Calculated properties

| formula | symmetry | functional | magnetic moment per atom [Bohr magnetons per atom] |
|---|---|---|---|
| trigonal Hf(HPO<sub>3</sub>)<sub>2</sub> | P-3m1, trigonal | r2SCAN+rVV10 | 0.00 |
| rhombohedral Tl<sub>3</sub>AsSe<sub>4</sub> | R3m, rhombohedral | r2SCAN | 0.00 |